{"formula": "BiO₃Sc", "sg": "Cc", "case": "ε_biax = +3% in the (001) plane, all other strains zero", "xc": "PET-OMAD-S (machine-learned potential)", "E(ε) − E(0) [meV/atom]": 13.10, "mean in-plane stress σ_∥ (positive = tensile) [GPa]": 4.858}